Formula, Symmetry, Theory, Result
rhombohedral Fr3Cu3Sb2, R-3m, r2SCAN, elastic constant C33 35.86 GPa; elastic constant C44 7.42 GPa; Poisson's ratio (Hill average) 0.365; longitudinal speed of sound in a polycrystal 2.005 km/s; transverse speed of sound in a polycrystal 0.925 km/s; elastic Debye temperature 93.34 K
triclinic ordered Al0.25Ga0.75P0.5As0.5, P-1, HSE06, electron effective mass 0.24 electron masses